When the reaction CH4* → CH3* + H* on Al-terminated RuAl(100) precovered with 7.4 CH3 per nm² (1.07 nm² cell) is calculated with RPBE//rev-vdW-DF2 (remark: the layer rearranges into a higher form than its reference, and a lower one may exist), the forward barrier Ea,fwd, referenced to the adsorbed reactant is 2.52 eV, the activation energy of the reverse reaction from the separately adsorbed products is 1.07 eV, the transition-state energy referenced to the vapour-phase reactant is 2.56 eV and the transition-state energy relative to that on the clean surface, both referenced to the gas phase is 0.78 eV.
We ran rev-vdW-DF2 on the reaction WO(C2H5)Cl3* → WO(C2H4)Cl3* + H* on W(110) (remark: this method missed its lab check) and found that its forward barrier Ea,fwd, referenced to the adsorbed reactant is 0.68 eV.